TaVS5 (Amm2)
functional: vdW-DF-cx
net moment: 0.08 μB per atom

PtFe (R-3m, rhombohedral), biaxially strained by -3% in the (0001) plane
functional: WC
remark: not the ground state
net moment: 0.00 μB per atom
experiment: unstrained PtFe (L1_0, P4/mmm): saturation moment per atom 1.7 μB (approximate value, magnetometry)

Mn2PI (R-3m)
functional: DFT (r2SCAN)
remark: not the ground state
net moment: 1.56 μB per atom

MgFe2O4 (Cmcm, orthorhombic)
functional: DFT-PBE
net moment: 0.00 μB per atom
experiment: MgFe2O4 (spinel, Fd-3m): saturation moment per atom 0.157 μB (0 K)

GdV2Fe10 (Immm)
functional: PBE+U
net moment: 0.75 μB per atom
experiment: GdV2Fe10 (ThMn12 type, I4/mmm): saturation moment per atom 0.687 μB (4.2 K)

RbKCuBr4 (I-4m2)
functional: DFT-PBEsol
net moment: 0.14 μB per atom

VTaTe4 (P2/m)
functional: DFT-PBEsol
net moment: 0.21 μB per atom

Co2OS (P-4m2, tetragonal), ↑↓↑↓ spin stacking of (110) planes
functional: PBE+D2
net moment: 0.00 μB per atom